Computed values

| Formula | Space group | Functional | Result |
|---|---|---|---|
| MgZn₄O₅ | P3m1, no. 156 | GW (G0W0@r2SCAN) | quasiparticle weight at valence top 0.76; quasiparticle weight at conduction bottom 0.82 |
| Ca₂Rh₄GaSn₃ | P4̄m2, no. 115 | r2SCAN | energy of formation -0.67 eV/atom |
| Zr2PtAl3 | R-3m | r2SCAN | net moment 0.00 μB/atom |
| Fe₅W(PO₄)₆ | P1, no. 1 | r2SCAN+U | electron mass (at 19° from b) 23 m_e; electron mass (at 20° from [1−11]) 35 m_e; electron mass (at 13° from [10−1]) 48 m_e |